Crystal & Case & Theory & Remark & Result \\
\hline
oxygen vacancy with incorporated nitrogen near the interface between amorphous La$_2$O$_3$ and the amorphous SiO$_2$ beneath it & in the amorphous La$_2$O$_3$, 1.8 Å away from interface 1 & HISS & one site in one model; a metastable level in HSE06; the passivant doesn't stay bonded at the defect; includes a wider rearrangement of the stack; an unsure charge correction; the same calculation in HSE06 missed its lab check & transition level above valence band of amorphous La2O3 (+3/+2) 2.58 eV \\
an O vacancy with added 2 H near the interface of amorphous La2O3 on amorphous HfO2 & 0.5 Å into the amorphous HfO2 from interface 1 & HISS & one site in one model; a metastable level in HSE06; the passivant doesn't stay bonded at the defect; includes a wider rearrangement of the stack; its depth differs with its charge; the same calculation in HSE06 missed its lab check & transition level above valence band of amorphous La2O3 (+4/+3) 3.98 eV; transition level above valence band of amorphous La2O3 (+3/+2) 1.55 eV \\